Computed values

crystal, space group, case, method, remark, result
reaction N2H4* → 2 NH2* on Ru(0001) precovered with 1.9 (EtCp) per nm², -, in-plane cell area 1.59 nm², RPBE//rev-vdW-DF2, the clean surface's cell may differ in width, "transition-state destabilization relative to the clean surface, both energies referenced to the gas (positive = less stable) 0.93 eV"
"vacancy-containing Hf0.25Zr0.75O2, antipolar o-phase (Pbca), 1.56% of O lattice sites unoccupied without compensation", -, "zero stress, one Zr24Hf8O63 special quasirandom structure (SQS)", HSE06 on r2SCAN+rVV10 geometries, not checked against measurements, energy relative to the polar orthorhombic Pca2_1 phase -10.2 meV per formula unit
B at the Σ7 (321)[-111] symmetric tilt grain boundary in bcc Mo, -, 1.08 solute atoms per nm², r2SCAN, this method missed its lab check, "segregation energy at the most stable site, relative to the most stable site in bulk Mo (negative = bound) -2.86 eV"
molybdenum disilicide (MoSi2), No. 139, Zn atom occupying a Si lattice site, RPBE, not checked against measurements, "formation energy relative to the most stable Zn site in the extreme Mo-rich limit, where a native defect has zero formation energy 0.00 eV; formation energy relative to the most stable Zn site in the extreme Si-rich limit, where a native defect has zero formation energy 1.82 eV; ΔE_f relative to the most stable Zn site (midpoint chemical potentials) 0.00 eV"
free-standing (001) slab of polar orthorhombic (Pca21) ZrO2 with 2 cation layers, -, "polarization along c, per 27 Å² cell: 2 H2O on each side, 1 H⁺ removed from the positive side and added to the negative side", HSE06 on r2SCAN+rVV10 geometries, not checked against measurements, "surface formation energy (mean of both faces, relative to the crystal and free H2O at 0 K) -0.1 J m⁻²; energy with respect to the bulk monoclinic (P21/c) phase and isolated H2O at 0 K -16.4 meV per cation; bulk energy of the parent phase with respect to monoclinic P21/c bulk 62.7 meV per cation"
B-tantalum pentoxide, No. 15, "As atom occupying an O lattice site, Wyckoff position 8f, coordinated by 2 Ta at 1.92 Å on average", HSE06, -, "distance between As and its nearest neighbor O in the +5 charge state 1.69 angstrom; Δr(As) from the lattice site, q = +5 1.40 angstrom; distance between As and its nearest neighbor O in the +3 charge state 1.78 angstrom; Δr(As) from the lattice site, q = +3 1.23 angstrom; distance between As and its nearest neighbor Ta in the -1 charge state 2.33 angstrom; Δr(As) from the lattice site, q = -1 0.93 angstrom"
hydrogenated amorphous silicon carbide (SiC:H) with 42% H (modelled as Si40C44H60), -, "one CH4 molecule, at one cell's lowest site, centred 2.69 Å from the nearest atom of the undisturbed glass, closest contact H to H 2.19 Å", PBE0-D3(BJ) on r2SCAN+rVV10 geometries, not checked against measurements; the glass is a bond-switching model, "gas insertion energy E_ins (w.r.t. the free gas, negative for binding) -0.40 eV"
amorphous SiO2 with 4.1 OH/nm², -, "(cyclopentadienyl)tris(dimethylamido)hafnium adsorbed on a full inhibitor layer of 1,2,4-triazole (bound by triazole + OH* → C2H2N3* + H2O; 3.4 per nm²), less one molecule per cell,, A = 1.45 nm² per cell", rev-vdW-DF2//r2SCAN+rVV10, not checked against measurements; one patch of a glass that a learned potential made; the slab has a lower form, molecular adsorption energy (negative if bound) -0.86 eV
sapphire (alumina), -, "complex of a C atom occupying an O lattice site and a vacancy on the O sublattice, charge +1, spin 1/2, about C1 symmetry, nucleus: O with 4 Al at 1.86 to 1.98 Å, 2.79 Å from the atom with the most spin", r2SCAN on HSE06 geometries, in a test radical the isotropic part was over 25% off the all-electron value, ¹⁷O Fermi contact term -24.8 MHz; anisotropic ¹⁷O hyperfine coupling constant b (A∥ = a + 2b) -5.49 MHz
"tetragonal P42/nmc ZrO2 with Sc and Nb substituting 12.5% and 12.5% of the cations, respectively", -, "zero stress, one Zr24Sc4Nb4O64 special quasirandom structure (SQS)", LDA, not checked against measurements, shortest edge length of the pseudo-cubic unit cell 5.009 angstrom; b_pc (a_pc ≤ b_pc ≤ c_pc) 5.026 angstrom; long-axis lattice parameter of the pseudocubic cell 5.094 angstrom
bare Cu(111) slab, -, "dichlorobis(cyclopentadienyl)hafnium adsorbed on a full inhibitor layer of acetic acid (bound by AcOH → C2H3O2* + ½ H2; 6.7 per nm²), less one molecule per cell,, A = 1.48 nm² per cell", r2SCAN+rVV10, "not checked against measurements; the inhibitors move aside, over an unknown barrier", molecular adsorption energy (negative if bound) -0.68 eV
gas-phase dissociation SeMe(CF3) → SeMe + CF3, -, -, r2SCAN-D4//ωB97X-D3(BJ), not checked against measurements, dissociation energy at 0 K 2.61 eV
HfO2 (polar orthorhombic Pca2₁) doped with Cd on 3.12% of the cation sublattice and charge-balanced by vacancies on 1.56% of O sites, -, "fully relaxed (zero stress), one Hf31CdO63 SQS realization, single ferroelectric domain, Voigt axes 1 ∥ long lattice vector and 3 ∥ P counted from fluorite", r2SCAN+rVV10, -, clamped-ion piezoelectric coefficient e33 0.59 C/m²; internal-strain term of e33 -1.85 C/m²; elastic constant C33 without internal-strain relaxation 443 GPa
bromine–xenon neutral-atom pair in isolation, -, "lowest electronic state found, relative to the separated-atom limit", scalar-relativistic LDA, not checked against measurements, E_int at R = 0.7 Å 937.8 eV; E_int at R = 0.8 Å 571.2 eV; E_int at R = 0.9 Å 360.1 eV; E_int at R = 1 Å 237.0 eV; E_int at R = 1.1 Å 161.0 eV; E_int at R = 1.2 Å 111.1 eV
3C-SiC (F-43m) with Ge on 6.25% of the C sites (3.0×10²¹ cm⁻³), -, "periodic array of neutral dopants, at the undoped r2SCAN lattice", r2SCAN, not checked against measurements, mean lattice strain Δa/a on cell relaxation 1.719 %; linear lattice strain per unit dopant concentration 5.69 Å³; calculated bandgap shift caused solely by the dopants' lattice strain 0.033 eV
rhenium (Re), No. 194, Cu impurity, optB86b-vdW on r2SCAN geometries, the same calculation in r2SCAN missed its lab check on differences between solutes, "equilibrium E_a for diffusion via vacancies, from the ground-state site 4.96 eV"
β-Ga2O3 (space group C2/m) doped with 9.5×10²⁰ cm⁻³ H substituting for 1.67% of the O, -, "periodic array of neutral dopants, site beside 3 Ga (1 of them tetrahedral), at the undoped r2SCAN lattice, site symmetry m", r2SCAN, "not checked against measurements; another form is close in energy, and other methods may prefer it", "SOC-induced change in E_F − E_CBM (undoped host, rigid-band approximation, same electron concentration) 0.000 eV"
dissociation of gaseous Mo(CO)(PH3) into Mo(PH3) and CO, -, -, r2SCAN-D4//ωB97X-D3(BJ), "not checked against measurements; a ground state's spin is unsure; a species has a lower, rearranged form; the neutral has a lower form", dissociation energy at 0 K 1.59 eV
the gas-phase dissociative electron attachment e⁻ + nHexNH2 → CH3CH2CH2CH2CH2CH2NH⁻ + H, -, parent molecule: hexylamine, ωB97M-V//ωB97X-D3(BJ), not checked against measurements, thermodynamic threshold energy at 0 K 3.52 eV
Ti(CH3)Cl3(a) → Ti(CH3)Cl2(a) + Cl(a) step on the C49-TiSi2(021) slab terminated by Si (bulk cell with a < c < b), -, -, harmonic transition-state theory on optB88-vdW//rev-vdW-DF2, the same calculation in rev-vdW-DF2 missed its lab check on barriers; DFT didn't follow the whole path, "log10(k_1/s⁻¹), forward step, T = 200 °C 10.8; log10(k_1/s⁻¹), forward step, T = 300 °C 11.0; log10(k_1/s⁻¹), forward step, T = 400 °C 11.2; log10 of the fraction of gas-phase collisions with the surface that lead to reaction at 300 °C -0.7"
cubic zinc-blende Al0.67Sc0.33N with 2.08% of the cations substituted by Gd, -, "zero stress, one Al31Sc16GdN48 special quasirandom structure (SQS)", HSE06 on r2SCAN+rVV10 geometries, not checked against measurements; 4f levels left out, "highest occupied level relative to that of the wurtzite phase, aligned at the anions 0.03 eV; conduction band edge position relative to the wurtzite conduction band edge, aligned at the anions -0.67 eV"
silicon (Si), -, "Ga–vacancy pair, charge -1, spin 1, about C3v symmetry, nucleus: Si with 3 Si at 2.37 Å, with the most spin, mean of 3 alike", r2SCAN on HSE06 geometries, -, spin density integrated over the atom's Voronoi cell 0.380 electrons
antipolar o-Hf0.5Zr0.5O2 (Pbca) containing 12.5% Al and 6.25% Ce on a cation basis plus compensating V_O on 3.12% of the O sublattice, -, "zero stress, one Hf13Zr13Al4Ce2O62 special quasirandom structure (SQS)", r2SCAN+rVV10, -, ECN of Al 5.1; mean interatomic distance from Al to its bonded neighbors 1.916 angstrom; ECN of Hf 6.7; mean interatomic distance from Hf to its bonded neighbors 2.130 angstrom; ECN of Zr 6.6; mean interatomic distance from Zr to its bonded neighbors 2.138 angstrom
"chlorine incorporated in place of oxygen in an amorphous oxide of In, Ga and Zn in the atomic ratio 4:2:3", -, "E_F = E_CBM, chemical potentials from ½Cl2 and ½O2, O site with bonds of 1.82 Å to Ga, 1.97 and 2.02 Å to Zn and 2.26 Å to In before substitution", DD-PBE0, a learned potential made the glass; not checked against measurements; one site in one model; includes a lasting rearrangement of the glass, charged-state formation energy (q = +1) 2.27 eV; charged-state formation energy (q = -1) 3.15 eV